Q: What does GGA-PBEsol give for a neutral Si vacancy in trigonal Sc3NiGa3Si2 [P31m] (supercell size: 27 atoms)?
A: The density of states within about 0.4 eV of the Fermi level is 0.440 states/eV per atom.